Calculated properties

compound, symmetry, case, functional, AMSET-calculated hole mobility μ_h at room temperature [cm²/Vs], "p-type Seebeck coefficient S (10¹⁹ cm⁻³, 300 K, AMSET) [μV K⁻¹]", peak thermoelectric power factor (PF) for holes calculated with AMSET at room temperature [μW/(cm K²)]
trigonal Al3LiSiAs2, P3m1, "temperature: 300, carriers: holes, doping: 19", AMSET in r²SCAN with spin-orbit coupling, 230, 288, 29.0